First-principles data

At the r²SCAN level, the (10-1) surface of CuScS$_2$ (space group C2/m) shows an ionization potential of 4.94 eV.
At the r²SCAN level, Ba$_2$Ca(BO$_3$)$_2$ (space group C2/m) shows a shear modulus of 37.8 GPa and a Young's modulus of 99 GPa.
At the r²SCAN level, the (10-12) surface of Mg$_6$PtHf$_5$I$_{36}$ (space group P321) shows a surface energy of 0.13 J/m2.
At the r²SCAN level, the (110) surface of Li$_3$Ga$_3$N$_4$ (space group I-42m) shows an ionization potential of 3.97 eV.
According to HSE06, Cd$_3$BeO$_4$ (space group Pnma) has a computed band gap of 1.83 eV.
At the r2SCAN+U level, V2O5 (space group P-4m2) (element: O) shows an energy of a vacancy of O in a face of 1.44 eV.
According to HSE06, Sr4Bi2O (space group I4/mmm) has a computed least direct gap of 1.72 eV.
According to r²SCAN, Sr$_3$C$_4$Te (space group C2/m) has a density of 3.85 g/cm³, an energy above competing phases of 28 meV/atom and a cohesive energy of 5.36 eV/atom.
According to r2SCAN+rVV10, the (11-20) surface of ZrTiFeNiSb$_2$ (space group R3m) has a semilocal electron affinity of 3.19 eV and a semilocal ionisation energy of 4.25 eV.
According to r2SCAN+U+rVV10, Na$_3$Fe$_4$O$_8$ (space group P-1) has a volume of 11.1 Å³/atom.
According to r²SCAN, the (001) surface of Sr$_2$Al$_2$S$_5$ (space group P4$_1$2$_1$2) (remark: perhaps lowered by a distortion) has a surface energy of 0.54 J/m2.
According to DD-RSH-CAM with spin-orbit coupling, AlAsO$_4$ (space group P3$_1$21) has a computed excess of the least direct gap over the band gap by DD-RSH-CAM of 0.08 eV.